LiFeI4 [I-4] by HSE06 hybrid DFT => incompressibility 4 GPa
HfTaGe [Ima2] by DFT (PBEsol) => incompressibility 176 GPa
Pd4Si3Ge [Pm] by DFT (PBEsol) => incompressibility 164 GPa
NbAu [Cmme] by DFT (PBEsol) => incompressibility 185 GPa